Ni on the W site at the coincidence interface between tetragonal WSi2(110) and Ti-terminated TiN(111), one impurity atom per 0.71 nm², near-coincidence match of 4:9 surface cells, in-plane rotation 0.2°, misfit accommodated by straining TiN 1.2% and 0.4% by DFT-r2SCAN (remark: this method missed its lab check; an idealized interface, with no sites tried inside the TiN; the conductor would break within itself first) => Rice-Wang change in the work of separation per solute atom (negative if embrittling) (solute on the WSi2 fracture surface) -0.66 eV, change in the work of separation per area (solute on the WSi2 fracture surface) -0.15 J/m²
grain-boundary Zr in fcc Cu (Σ9 asymmetric tilt, planes (111)/(-1-15), axis [1-10]), Γ = 1/1.00 atoms/nm² by DFT-PBEsol (remark: only its sign in r2SCAN was checked against measurements) => Rice-Wang change in the work of separation per solute atom (negative if embrittling) (solute at its most stable site on either fracture surface) 0.26 eV
Ag at the Σ3 (112)[1-10] symmetric tilt grain boundary in bcc W, one solute atom per 0.74 nm² by DFT-r2SCAN (remark: only its sign was checked against measurements) => Rice-Wang change in the work of separation per solute atom (negative if embrittling) (solute at its most stable site on either fracture surface) -2.36 eV, change in the work of separation per area (solute at its most stable site on either fracture surface) -0.51 J/m²
Ge at the Σ7 (0001) twist grain boundary in hcp Ru, Γ = 1/1.33 atoms/nm² by DFT-PBEsol (remark: only its sign in r2SCAN was checked against measurements) => Rice-Wang change in the work of separation per solute atom (negative if embrittling) (solute at its most stable site on either fracture surface) -1.00 eV